Simulation summary

- orthorhombic Nb2Mo2O11 (space group P21212): r2SCAN crystallographic density Dx 4.34 g/cm³, energy relative to the most stable decomposition products 15 meV per atom, atomization energy per atom 6.13 eV atom⁻¹
- orthorhombic Zn2BeTe3 (space group Imm2): r2SCAN+rVV10 crystallographic density Dx 5.54 g/cm³, energy relative to the most stable decomposition products 9 meV per atom, atomization energy per atom 2.96 eV atom⁻¹
- triclinic KCu3Ni3Sc(P2O7)4 (space group P1): r2SCAN+U crystallographic density Dx 3.90 g/cm³
- trigonal BiAs3O6 (space group P-3): r2SCAN+rVV10 crystallographic density Dx 5.14 g/cm³, energy relative to the most stable decomposition products 61 meV per atom, atomization energy per atom 4.17 eV atom⁻¹
- trigonal Zn5InTe6 (space group P3m1): r2SCAN crystallographic density Dx 5.72 g/cm³, atomization energy per atom 2.47 eV atom⁻¹
- PbIn32Sn8S31 (space group R3): r2SCAN crystallographic density Dx 4.87 g/cm³, energy relative to the most stable decomposition products 16 meV per atom, atomization energy per atom 3.36 eV atom⁻¹
- tetragonal TaMnGa4Al2 (space group P-4m2): r2SCAN crystallographic density Dx 7.78 g/cm³, energy relative to the most stable decomposition products 64 meV per atom, atomization energy per atom 3.90 eV atom⁻¹, D(EF) 0.23 per eV per atom
- CsSc16N16 (space group I4/mmm): r2SCAN crystallographic density Dx 4.37 g/cm³, energy relative to the most stable decomposition products 71 meV per atom, atomization energy per atom 6.34 eV atom⁻¹, D(EF) 0.08 per eV per atom
- orthorhombic Na2CuP (space group Cmcm): r2SCAN crystallographic density Dx 3.01 g/cm³, energy relative to the most stable decomposition products -37 meV per atom, atomization energy per atom 2.83 eV atom⁻¹
- trigonal Hf16Ta2CdGa4C12Bi4 (space group P-3m1): r2SCAN+rVV10 crystallographic density Dx 11.99 g/cm³, energy relative to the most stable decomposition products 25 meV per atom, atomization energy per atom 6.98 eV atom⁻¹, D(EF) 0.22 per eV per atom
- orthorhombic copper niobate (CuNb2O6) (space group Immm): r2SCAN crystallographic density Dx 5.39 g/cm³, energy relative to the most stable decomposition products 37 meV per atom, atomization energy per atom 6.14 eV atom⁻¹ [experimental value: CuNb2O6 (phase not stated): density = 5.6 g/cm³]
- Ca2As2O7 (space group Fd-3m): r2SCAN crystallographic density Dx 4.79 g/cm³, energy relative to the most stable decomposition products 202 meV per atom, atomization energy per atom 4.78 eV atom⁻¹, D(EF) 0.13 per eV per atom